{"formula": "amorphous oxide of In and Zn in the atomic ratio 5:1", "case": "In atom (bonded to 6 O; 2.57 Å from the defect) at interstitial H (charge -1; as a hydroxyl; nearest metals Zn at 2.2 Å, In at 2.3 Å, In at 2.6 Å, In at 2.8 Å and In at 3.4 Å)", "xc": "r2SCAN", "remark": "not checked against measurements; a learned potential made the glass; it may ionize in a larger cell; metals trap two of the electrons, and in HSE06 such forms are almost never as stable as charge +1; without the cell's charged background, about 0.2 eV higher per unit of positive charge; with the core hole its sign may differ", "initial-state In 1s core-level binding energy shift relative to the In average in the defect-free film [eV]": -0.65, "initial-state In 1s core-level binding energy shift relative to the same atom in the defect-free structure [eV]": -0.07}
{"formula": "amorphous multicomponent oxide with In, Ga and Zn cations in a mole ratio of 2:1:2", "case": "In atom (with a share of the trapped electrons; neighbours O at 2.16, 2.25, 2.28 and 2.31 Å; nearest metal Zn at 3.08 Å; 3.91 Å from the defect) at interstitial H (charge -1; as a hydroxyl; nearest metals In at 2.6 Å, In at 2.7 Å, Ga at 2.7 Å, In at 2.8 Å and In at 3.0 Å)", "xc": "r2SCAN", "remark": "not checked against measurements; a learned potential made the glass; it may ionize in a larger cell; metals trap two of the electrons, and in HSE06 such forms are almost never as stable as charge +1; includes a lasting rearrangement of the glass; without the cell's charged background, about 0.2 eV higher per unit of positive charge; with the core hole its sign may differ", "initial-state In 1s core-level binding energy shift relative to the In average in the defect-free film [eV]": 0.40, "initial-state In 1s core-level binding energy shift relative to the same atom in the defect-free structure [eV]": -0.16}